{"formula": "ScGa2AlS6", "sg": "R3, no. 146", "xc": "WC", "electron band mass [m0]": 0.37}
{"formula": "Cd5Zn2SSe6", "sg": "R3m, no. 160", "xc": "DFT (PBE)", "electron band mass [m0]": 0.09}
{"formula": "Al2AsSb", "sg": "P-4m2", "xc": "PBE+D3", "electron band mass [m0]": 0.15}
{"formula": "scandium orthoaluminate (ScAlO3)", "sg": "R3c, no. 161", "case": "under uniaxial strain of +1.2% in the [11-20] direction", "xc": "DFT (PBE)", "remark": "doubtful", "electron band mass [m0]": 2.75}
{"formula": "marcasite-type iron diselenide", "xc": "DFT (PBEsol)", "remark": "doubtful: the gap is so narrow that the bands may be inverted", "electron band mass [m0]": 1.29}
{"formula": "barium nickel tantalate (Ba3NiTa2O9)", "sg": "P-3m1, no. 164", "xc": "WC", "remark": "doubtful", "electron band mass [m0]": 1.27}
{"formula": "Cd4Hg2S3Se3", "sg": "P3m1, no. 156", "xc": "rSCAN", "remark": "doubtful: the gap is so narrow that the bands may be inverted", "electron band mass [m0]": 0.06}
{"formula": "KMgSb", "sg": "P4/nmm, no. 129", "case": "-4.5% (110) biaxial strain", "xc": "DFT (PBE)", "electron band mass [m0]": 0.28}
{"formula": "proustite (silver orthothioarsenite)", "case": "under uniaxial strain of +3% in the [0001] direction", "xc": "DFT-LDA", "electron band mass [m0]": 0.45}
{"formula": "Pb3ZrTi2O9", "sg": "Pmm2, no. 25", "xc": "DFT (PBEsol)", "remark": "doubtful", "electron band mass [m0]": 1.07}
{"formula": "ruthenium tetraoxide (RuO4)", "sg": "C2/c, no. 15", "case": "at p = 4 GPa", "xc": "r²SCAN+rVV10", "electron band mass [m0]": 2.97}
{"formula": "LaCN2Cl", "sg": "P2_1/m, no. 11", "case": "+4.5% (001) biaxial strain", "xc": "DFT (PBEsol)", "electron band mass [m0]": 2.25}